Simulation summary

r2SCAN predicts that Co at the Σ9 (114)[1-10] symmetric tilt grain boundary in bcc W (one solute atom per 0.85 nm²) (remark: not checked against measurements) has a segregation energy to the free surface, referenced to a substitutional solute in bulk W, without solute migration to another surface site after cleavage (negative favours segregation) of -1.57 eV.